Calculated properties

According to r²SCAN and HSE06, TiGd2O5 (space group P21/c) has an ε∞ of 3.82, an ε_ionic of 9.65, an index of refraction of 1.95, a refractive index anisotropy (Δn) of 0.116, a sub-bandgap reflectance of 0.104 and a high-frequency polarizability α∞ of 13.3 Å³ per formula unit. At the HSE06 level, CuZnO3H3Cl (space group P21/m) shows an ε∞ of 3.02, an index of refraction of 1.74, a refractive index anisotropy (Δn) of 0.042, a sub-bandgap reflectance of 0.073 and a high-frequency polarizability α∞ of 9.40 Å³ per formula unit. At the r²SCAN level, BaGeN2 (space group Cmce) shows an ε∞ of 5.32, an ε_ionic of 11.8, an index of refraction of 2.31, a refractive index anisotropy (Δn) of 0.095, a sub-bandgap reflectance of 0.156 and a high-frequency polarizability α∞ of 9.35 Å³ per formula unit. According to HSE06, C12H16K2N12O16Zn (space group C2/m) has an ε∞ of 2.58, an index of refraction of 1.61, a refractive index anisotropy (Δn) of 0.277, a sub-bandgap reflectance of 0.054 and a high-frequency polarizability α∞ of 45.8 Å³ per formula unit. At the r²SCAN level, Bi2O3 (bismuth oxide) (space group Pbcn) shows an ε∞ of 5.45, an ε_ionic of 32.4, an index of refraction of 2.34, a refractive index anisotropy (Δn) of 0.233, a sub-bandgap reflectance of 0.160 and a high-frequency polarizability α∞ of 12.6 Å³ per formula unit. Experiment gives Bi2O3 (monoclinic, P21/c) a refractive index of 2.45 (at 589 nm, only one index listed). At the HSE06 level, CuAlCOCl4 (space group P-1) shows an ε∞ of 2.64, an index of refraction of 1.62, a refractive index anisotropy (Δn) of 0.048, a sub-bandgap reflectance of 0.057 and a high-frequency polarizability α∞ of 15.3 Å³ per formula unit. At the r²SCAN and r²SCAN+rVV10 level, Ba3As4 (space group Fdd2) shows an ε∞ of 9.21, an ε_ionic of 7.03, an index of refraction of 3.04, a refractive index anisotropy (Δn) of 0.441, a sub-bandgap reflectance of 0.254 and a high-frequency polarizability α∞ of 40.0 Å³ per formula unit. According to HSE06, OsO3F2 (osmium trioxide difluoride) (space group P21/c) has an ε∞ of 3.10, an index of refraction of 1.76, a refractive index anisotropy (Δn) of 0.135, a sub-bandgap reflectance of 0.076 and a high-frequency polarizability α∞ of 7.49 Å³ per formula unit. According to r²SCAN, LiBO2 (space group I-42d) has an ε∞ of 2.81, an ε_ionic of 4.85, an index of refraction of 1.68, a refractive index anisotropy (Δn) of 0.020, a sub-bandgap reflectance of 0.064 and a high-frequency polarizability α∞ of 2.56 Å³ per formula unit. At the r²SCAN+U and HSE06 level, fresnoite-type V3Rb2O8 shows an ε∞ of 3.10, an ε_ionic of 4.34, an index of refraction of 1.76, a refractive index anisotropy (Δn) of 0.198, a sub-bandgap reflectance of 0.076 and a high-frequency polarizability α∞ of 21.9 Å³ per formula unit. At the r²SCAN level, Ag2PbO2 (silver plumbite) (space group C2/c) shows an ε∞ of 6.85, an ε_ionic of 5.16, an index of refraction of 2.62, a refractive index anisotropy (Δn) of 0.068, a sub-bandgap reflectance of 0.200 and a high-frequency polarizability α∞ of 13.9 Å³ per formula unit. According to HSE06, Bi14O36Se5 (space group C2) has an ε∞ of 4.62, an index of refraction of 2.15, a refractive index anisotropy (Δn) of 0.084, a sub-bandgap reflectance of 0.133 and a high-frequency polarizability α∞ of 107 Å³ per formula unit. At the r²SCAN and r²SCAN+rVV10 level, SnCa3Te4 (space group P4/mmm) shows an ε∞ of 12.2, an index of refraction of 3.50, a refractive index anisotropy (Δn) of 1.027, a sub-bandgap reflectance of 0.308, a high-frequency polarizability α∞ of 48.3 Å³ per formula unit and a maximum polar LO phonon wavenumber of 210 1/cm. According to HSE06, FeZrSbO6 (space group P312) has an ε∞ of 4.51, an index of refraction of 2.12, a refractive index anisotropy (Δn) of 0.083, a sub-bandgap reflectance of 0.129 and a high-frequency polarizability α∞ of 13.4 Å³ per formula unit. According to r²SCAN, chalcopyrite silver aluminum selenide has an ε∞ of 6.11, an ε_ionic of 2.35, an index of refraction of 2.47, a refractive index anisotropy (Δn) of 0.065, a sub-bandgap reflectance of 0.180 and a high-frequency polarizability α∞ of 14.8 Å³ per formula unit. In the lab, it shows a refractive index of 2.47 (chalcopyrite). At the HSE06 level, TaCu3TeS3 (space group R3m) shows an ε∞ of 5.88, an index of refraction of 2.43, a refractive index anisotropy (Δn) of 0.053, a sub-bandgap reflectance of 0.173 and a high-frequency polarizability α∞ of 26.1 Å³ per formula unit. According to HSE06, Li3GaSiO5 (space group Pna21) has an ε∞ of 2.69, an index of refraction of 1.64, a refractive index anisotropy (Δn) of 0.027, a sub-bandgap reflectance of 0.059 and a high-frequency polarizability α∞ of 8.72 Å³ per formula unit. At the r²SCAN level, TiRuAl2 (space group F-43m) shows an ε∞ of 26.6, an ε_ionic of 28.3, an index of refraction of 5.16, a refractive index anisotropy (Δn) of 0.000, a sub-bandgap reflectance of 0.456 and a high-frequency polarizability α∞ of 12.2 Å³ per formula unit. According to r²SCAN+U and HSE06, Cr4OF11 (space group P2) has an ε∞ of 2.96, an ε_ionic of 3.24, an index of refraction of 1.72, a refractive index anisotropy (Δn) of 0.234, a sub-bandgap reflectance of 0.070 and a high-frequency polarizability α∞ of 17.2 Å³ per formula unit. At the HSE06 level, Ru2Bi4O11 (space group P-1) shows an ε∞ of 9.08, an index of refraction of 3.01, a refractive index anisotropy (Δn) of 0.110, a sub-bandgap reflectance of 0.252 and a high-frequency polarizability α∞ of 41.0 Å³ per formula unit. According to HSE06, ReCaBa2O6 (space group P-1) has an ε∞ of 4.77, an index of refraction of 2.18, a refractive index anisotropy (Δn) of 0.092, a sub-bandgap reflectance of 0.138 and a high-frequency polarizability α∞ of 19.5 Å³ per formula unit. At the HSE06 level, KTlBr4 (space group Pnna) shows an ε∞ of 3.40, an index of refraction of 1.84, a refractive index anisotropy (Δn) of 0.006, a sub-bandgap reflectance of 0.088 and a high-frequency polarizability α∞ of 22.3 Å³ per formula unit. At the r²SCAN and r²SCAN+rVV10 level, PrKSiS4 (space group P21) shows an ε∞ of 4.41, an ε_ionic of 5.20, an index of refraction of 2.10, a refractive index anisotropy (Δn) of 0.256, a sub-bandgap reflectance of 0.126 and a high-frequency polarizability α∞ of 22.4 Å³ per formula unit. At the r²SCAN level, Cs2ZrF6 (cesium hexafluorozirconate) (space group P-3m1) shows an ε∞ of 2.25, an ε_ionic of 5.26, an index of refraction of 1.50, a refractive index anisotropy (Δn) of 0.025, a sub-bandgap reflectance of 0.040 and a high-frequency polarizability α∞ of 12.4 Å³ per formula unit.